| Crystal | Space group | Method | Computed band gap [eV] |
|---|---|---|---|
| AlB3N4 | No. 215 | TM | 3.57 |